Calculated properties

## Rb2LiSb (P63/mmc), temperature: 600, bands: hse06, carriers: holes, doping: 19
strained cells' stresses (r²SCAN+rVV10) results
longitudinal modulus C_L as entered in AMSET: 25 GPa

## Li₂Cu₇NbV₂Te₁₂ (Cmm2), temperature: 600, bands: hse06, carriers: holes, doping: 19
strained cells' stresses (r²SCAN) results
longitudinal modulus C_L as entered in AMSET: 33 GPa